{"compound": "wurtzite ZnO", "space_group": "P63mc", "system": "P on O's site, charge 0, Cs symmetry", "method": "PBEsol at r2SCAN's lattice", "remark": "may depend on the cell's size and k-points", "mean distance from P to 4 Zn neighbours (for the defect's P) [Å]": 2.246}